First-principles data

crystal	case	functional	remark	result
gaseous Sc(SH)2	name: bis(sulfanyl)scandium	PBE0-D3(BJ)//ωB97X-D3(BJ)	not checked against measurements	vertical ionization energy 7.11 eV; adiabatic ionization energy 6.68 eV; vertical electron affinity 1.25 eV; adiabatic electron affinity 1.29 eV; anion vertical detachment energy 1.31 eV
gaseous Mo(C2H4)(CO)3	name: tricarbonyl(ethylene)molybdenum	ωB97M-V//ωB97X-D3(BJ)	not checked against measurements	vertical ionization energy 7.62 eV; vertical electron affinity 1.19 eV; adiabatic electron affinity 1.45 eV; anion vertical detachment energy 1.84 eV
gaseous Ge(dmamp)	name: (1-dimethylamino-2-methyl-2-propoxo)germanium	ωB97M-V//ωB97X-D3(BJ)	not checked against measurements	vertical ionization energy 5.35 eV; adiabatic ionization energy 5.12 eV; adiabatic electron affinity (the anion is rearranged) 0.13 eV; anion vertical detachment energy (the anion is rearranged) 0.84 eV
gaseous GeEt2	name: diethylgermanium	B2GP-PLYP-D3(BJ)//ωB97X-D3(BJ)	not checked against measurements	vertical ionization energy 7.97 eV; adiabatic ionization energy 7.53 eV; vertical electron affinity 0.48 eV; adiabatic electron affinity 0.59 eV; anion vertical detachment energy 0.63 eV
gaseous Al(tBu)2	name: bis(tert-butyl)aluminium	r2SCAN-D4//ωB97X-D3(BJ)	not checked against measurements	vertical ionization energy 6.53 eV; vertical electron affinity 0.62 eV; adiabatic electron affinity 0.96 eV; anion vertical detachment energy 1.21 eV
gaseous GaH3	name: gallium trihydride	CCSD(T)//ωB97X-D3(BJ)	-	vertical ionization energy 11.32 eV
gaseous CMe2	name: dimethylcarbon	ωB97M-V//ωB97X-D3(BJ)	not checked against measurements; a ground state's spin is unsure	vertical ionization energy 8.32 eV; adiabatic ionization energy 7.54 eV
gaseous Si2H6	name: disilane	r2SCAN-D4//ωB97X-D3(BJ)	this method's mean absolute error is over its lab check's limit	vertical ionization energy 10.44 eV
gaseous Ru(dmae)	name: (2-dimethylaminoethoxo)ruthenium	PBE0-D3(BJ)//ωB97X-D3(BJ)	not checked against measurements; a ground state's spin is unsure	vertical ionization energy 5.62 eV; adiabatic ionization energy 5.57 eV; adiabatic electron affinity 0.56 eV
gaseous MoH2Cl4	name: tetrachlorodihydridomolybdenum	ωB97M-V//ωB97X-D3(BJ)	not checked against measurements; the neutral has a lower form	vertical ionization energy 10.39 eV; adiabatic ionization energy (the cation is in loosely held pieces) 7.21 eV; vertical electron affinity 3.57 eV
gaseous Te(NHMe)2	name: bis(methylamido)tellurium	PBE0-D3(BJ)//ωB97X-D3(BJ)	not checked against measurements	vertical ionization energy 7.99 eV; adiabatic ionization energy 7.27 eV; adiabatic electron affinity 0.31 eV; anion vertical detachment energy 1.52 eV
gaseous 4-NCC6H4NH2	name: 4-aminobenzonitrile	r2SCAN-D4//ωB97X-D3(BJ)	this method's mean absolute error is over its lab check's limit	vertical ionization energy 8.19 eV
gaseous CF3CN	name: trifluoroacetonitrile	PBE0-D3(BJ)//ωB97X-D3(BJ)	-	vertical ionization energy 13.96 eV; adiabatic ionization energy 13.51 eV
gaseous RhFCl	name: chlorofluororhodium	ωB97M-V//ωB97X-D3(BJ)	not checked against measurements	vertical ionization energy 10.81 eV; vertical electron affinity 2.75 eV; adiabatic electron affinity 2.94 eV; anion vertical detachment energy 3.14 eV
gaseous CH2CN	name: cyanomethyl radical	CCSD(T)//ωB97X-D3(BJ)	not checked against measurements	vertical ionization energy 10.25 eV; vertical electron affinity 1.47 eV; anion vertical detachment energy 1.58 eV
gaseous Nb(NEt2)3	name: tris(diethylamido)niobium	PBE0-D3(BJ)//ωB97X-D3(BJ)	not checked against measurements	vertical ionization energy 5.38 eV; adiabatic ionization energy (the cation is rearranged) 4.80 eV; adiabatic electron affinity 0.32 eV; anion vertical detachment energy 0.84 eV
gaseous AlCl(OH)	name: chloro(hydroxo)aluminium	B2GP-PLYP-D3(BJ)//ωB97X-D3(BJ)	not checked against measurements	vertical ionization energy 8.50 eV; adiabatic ionization energy 7.53 eV; vertical electron affinity 1.39 eV; adiabatic electron affinity 1.86 eV; anion vertical detachment energy 2.43 eV
gaseous InEt3	name: triethylindium	B2GP-PLYP-D3(BJ)//ωB97X-D3(BJ)	not checked against measurements	vertical ionization energy 8.24 eV; adiabatic ionization energy 7.33 eV; adiabatic electron affinity 0.30 eV; anion vertical detachment energy 1.00 eV
gaseous TiCl(OH)	name: chloro(hydroxo)titanium	B2GP-PLYP-D3(BJ)//ωB97X-D3(BJ)	not checked against measurements	vertical ionization energy 7.68 eV; adiabatic ionization energy 7.44 eV
gaseous CoCp(PH3)	name: (cyclopentadienyl)(phosphine)cobalt	r2SCAN-D4//ωB97X-D3(BJ)	not checked against measurements	vertical ionization energy 6.61 eV; adiabatic ionization energy 6.50 eV; adiabatic electron affinity 0.36 eV; anion vertical detachment energy 0.65 eV
gaseous Zr(MeCp)(OMe)	name: methoxo(methylcyclopentadienyl)zirconium	r2SCAN-D4//ωB97X-D3(BJ)	not checked against measurements	vertical ionization energy 5.77 eV; adiabatic ionization energy 5.71 eV; vertical electron affinity 0.31 eV
gaseous SnBr3I	name: tribromoiodotin	PBE0-D3(BJ)//ωB97X-D3(BJ)	not checked against measurements	vertical ionization energy 9.92 eV; adiabatic ionization energy 9.61 eV; adiabatic electron affinity 2.73 eV
gaseous C2HF3	name: trifluoroethylene	PBE0-D3(BJ)//ωB97X-D3(BJ)	-	vertical ionization energy 10.32 eV; adiabatic ionization energy 9.76 eV
gaseous GeH3	name: germyl radical	r2SCAN-D4//ωB97X-D3(BJ)	not checked against measurements	vertical ionization energy 8.92 eV; adiabatic ionization energy 8.15 eV; vertical electron affinity 0.96 eV; adiabatic electron affinity 1.58 eV; anion vertical detachment energy 2.08 eV
gaseous RhCp(CO)	name: carbonyl(cyclopentadienyl)rhodium	PBE0-D3(BJ)//ωB97X-D3(BJ)	not checked against measurements; a ground state's spin is unsure	vertical ionization energy 6.93 eV; adiabatic ionization energy 6.76 eV; vertical electron affinity 1.15 eV; adiabatic electron affinity 1.51 eV
gaseous OsI2	name: osmium diiodide	B2GP-PLYP-D3(BJ)//ωB97X-D3(BJ)	not checked against measurements	vertical ionization energy 8.54 eV; adiabatic ionization energy 8.48 eV; adiabatic electron affinity 2.88 eV
gaseous ZrH2F2	name: difluorodihydridozirconium	B2GP-PLYP-D3(BJ)//ωB97X-D3(BJ)	not checked against measurements	vertical ionization energy 11.27 eV; adiabatic ionization energy (the cation is rearranged) 8.60 eV; vertical electron affinity 0.38 eV; adiabatic electron affinity 0.73 eV; anion vertical detachment energy 1.08 eV
gaseous AlH(OMe)2	name: hydridodimethoxoaluminium	PBE0-D3(BJ)//ωB97X-D3(BJ)	not checked against measurements	vertical ionization energy 9.88 eV; adiabatic ionization energy 9.56 eV
gaseous MgClI	name: chloroiodomagnesium	ωB97M-V//ωB97X-D3(BJ)	-	vertical ionization energy 9.91 eV
gaseous WF4Cl2	name: dichlorotetrafluorotungsten	PBE0-D3(BJ)//ωB97X-D3(BJ)	not checked against measurements	vertical ionization energy 12.36 eV; adiabatic ionization energy 11.07 eV; vertical electron affinity 3.32 eV; adiabatic electron affinity 3.55 eV; anion vertical detachment energy 3.94 eV
gaseous Hf(NEtMe)2	name: bis(ethylmethylamido)hafnium	B2GP-PLYP-D3(BJ)//ωB97X-D3(BJ)	not checked against measurements	vertical ionization energy 5.90 eV; adiabatic ionization energy (the cation is rearranged) 5.25 eV
gaseous Zn(vinyl)2	name: divinylzinc	PBE0-D3(BJ)//ωB97X-D3(BJ)	not checked against measurements	vertical ionization energy 9.27 eV; adiabatic ionization energy 8.82 eV